compound & space group & case & method & remark & formation energy [eV] \\
\hline
monoclinic SnSi$_{10}$C & Pm, No. 6 & neutral missing silicon atom (v$_\text{Si}$) (site 1 of 10), 48-atom supercell, elemental reference states & SCAN+rVV10 & doubtful: it includes the strain energy of another functional's geometry & 3.11 \\